First-principles data

Q: What does HSE06 give for PtNb$_2$Ta$_2$ (No. 8) (+1.2% uniaxial strain along [010])?
A: The density of states within about 0.2 eV of the Fermi energy is 0.619 states/eV per atom, the strain energy is 1.177 meV per atom and the uniaxial normal stress (compression negative) is 2.076 GPa.

Task: estimate the r2SCAN result for TiHfGe$_2$O$_8$ (No. 8).
Answer: calculated direct band gap 3.268 eV

Task: estimate the vdW-DF2 result for MoNbTa (No. 139).
Answer: calculated band gap 0.0 eV

Q: What does PBEsol give for InCd$_2$KTeSe$_3$ (No. 8) (remark: doubtful: the cell and its end members may not have kept one structure)?
A: The mixing energy relative to KCd$_2$InSe$_4$ and KCd$_2$InTe$_4$ in the I-42m structure is -5.404 meV per atom.

Q: What does PBEsol give for ZnAuSr (No. 74)?
A: The mean atomic volume is 22 Å3/atom.

Q: What does r2SCAN give for AlInSe$_3$ (No. 161)?
A: The ρ is 5.479 g/cm³, the average nearest-neighbor distance ⟨d$_{NN}$⟩ is 2.564 Å, the unit-cell parameter a is 6.670 Å, the cell parameter along the c axis is 17.87 Å and the average Se-site bond length (4 nearest neighbors) is 2.670 Å.

Task: estimate the PBEsol result for AlGa$_2$Tl$_2$As$_5$ (No. 160).
Answer: lowest optical phonon frequency at Γ (imaginary shown as negative) 24.50 1/cm

Q: What does HSE06 give for TiMo$_2$Si$_3$ (No. 38) (+0.75% uniaxial strain along [010])?
A: The density of states within about 0.2 eV of the Fermi energy is 0.081 states/eV per atom, the strain energy is 0.820 meV per atom and the uniaxial normal stress (compression negative) is 2.476 GPa.

Task: estimate the PBEsol result for Hg$_2$Mg$_2$STe$_3$ (No. 160).
Answer: mean atomic volume 31 Å3/atom

Task: estimate the r2SCAN result for Si$_7$C (No. 121).
Answer: C$_{33}$ 202.0 GPa, C$_{44}$ 102.6 GPa, ν$_{VRH}$ 0.208, empirically estimated Vickers hardness 12.85 GPa, longitudinal sound speed in the polycrystalline material 9.553 km s⁻¹ and isotropic aggregate V$_S$ 5.803 km s⁻¹

Q: What does AM05 give for MgB$_2$C$_2$ (No. 58)?
A: The E$_f$ is -0.1 eV atom⁻¹.

Q: What does r2SCAN give for Pd$_2$Rb$_3$KH$_4$ (No. 38) (-2.4% uniaxial strain along [010], other dimensions held) (remark: without LO-TO splitting)?
A: The highest optical phonon frequency at Γ is 1681 1/cm.

Q: What does SCAN+rVV10 give for Pt6ZnGa (Cmmm) (remark: doubtful: the cell and its end members may not have kept one structure)?
A: The mixing energy relative to Pt$_3$Zn and Pt$_3$Ga in the I4/mmm structure is -0.864 meV per atom.

Task: estimate the LAK result for In$_4$AgCu (No. 123).
Answer: calculated band gap 0.0 eV

Task: estimate the PET-OMat-S (machine-learned potential) result for MnSi$_2$ (No. 123).
Answer: lowest optical phonon frequency at Γ (imaginary shown as negative) 235.4 1/cm

Q: What does r2SCAN give for BaLaKF$_6$ (No. 143) (remark: doubtful)?
A: The lowest optical phonon frequency at Γ (imaginary shown as negative) is 20.16 1/cm, the ε$_∞$ (isotropic average) is 2.399, the directionally averaged long-wavelength refractive index is 1.549 and the birefringence (n$_e$ − n$_o$) is 0.018.

Q: What does WC give for CuCo$_3$Ca$_2$ (No. 166)?
A: The density of states within about 0.2 eV of the Fermi energy is 0.781 states/eV per atom, the spin polarization P close to the Fermi level is -46.28 % and the largest local magnetic moment (spin contribution) is 1.361 μB.

Q: What does optB88-vdW give for zinc-blende BiGa (No. 216)?
A: The mean atomic volume is 34 Å3/atom.

Q: What does r2SCAN+D3(BJ)-ATM give for InFrO$_2$ (No. 122) (+1% uniaxial strain along [100])?
A: The ε$_∞$ (isotropic average) is 3.730 and the directionally averaged long-wavelength refractive index is 1.931.

Task: estimate the PBEsol result for PtCa$_2$H$_4$ (No. 139).
Answer: calculated direct band gap 0.565 eV

Task: estimate the MACE-MPA-0+D3(BJ) (machine-learned potential) result for Cd$_2$SiTe$_4$ (No. 121).
Answer: mean atomic volume 33 Å3/atom

Q: What does HSE06 give for Li$_3$PTe$_4$ (No. 121)?
A: The calculated band gap is 1.7 eV.

Task: estimate the OFR2 result for YHOSe (No. 11) (-3% biaxial strain in the (001) plane).
Answer: strain energy 13.56 meV per atom and average in-plane stress (tensile positive) -4.365 GPa

Q: What does AM05 give for LiInS2 (P3m1)?
A: The orientationally averaged effective hole mass (harmonic average) is 0.653 m0, the G$_{Hill}$ is 13.52 GPa, the VRH-averaged elastic modulus E is 36.95 GPa, the C$_{11}$ is 91.94 GPa and the C$_{12}$ is 37.22 GPa.

Q: What does HSE06 give for clausthalite (PbSe) (+3% shear strain between [110] and [001])?
A: The average nearest-neighbor distance ⟨d$_{NN}$⟩ is 3.086 Å, the shortest Se–neighbor distance in the first coordination shell is 3.086 Å and the first-shell Se bond distance (max.) is 3.086 Å.

Q: What does rev-vdW-DF2 give for Zr3Ti3MgSe2 (P-62m)?
A: The density of states within about 0.2 eV of the Fermi energy is 0.511 states/eV per atom.

Q: What does optB86b-vdW give for AuCuPt$_2$ (No. 139) (on the lattice of Pt2CuZn)?
A: The density of states within about 0.2 eV of the Fermi energy is 1.023 states/eV per atom and the average Fermi velocity is 3.397 10⁵ m/s.

Q: What does PBEsol give for NiGe$_2$ (No. 58)?
A: The K$_0$ is 123 GPa.

Q: What does HISS give for Sn$_3$Ca$_2$ (No. 71)?
A: The density of states within about 0.2 eV of the Fermi energy is 0.411 states/eV per atom.

Task: estimate the MS2 result for CuPd2Sn (Fm-3m).
Answer: density of states within about 0.2 eV of the Fermi energy 0.376 states/eV per atom and average Fermi velocity 9.383 10⁵ m/s

Task: estimate the PBEsol result for RbCa2TaO5 (Immm).
Answer: mean atomic volume 14 Å3/atom

Task: estimate the M08-HX result for Al$_4$PAs$_2$Sb (No. 160).
Answer: calculated band gap 2.9 eV